First-principles data

Formula, Space group, Case, Functional, Result
WSeTe, -, "freestanding sheet, uniaxial strain of +6% parallel to the shortest primitive vector", PBE, a 3.563 Å; b 6.180 Å; mean nearest-neighbour (NN) spacing 2.646 Å; distance between the outermost atomic planes 3.721 Å; smallest first-neighbour distance of tellurium 2.838 Å; largest Te–ligand distance in the first coordination shell 2.860 Å
In₃GaTe₂Se₂, #22, +2% [001] uniaxial strain, PBEsol, volume per atom 27.7 Å3/atom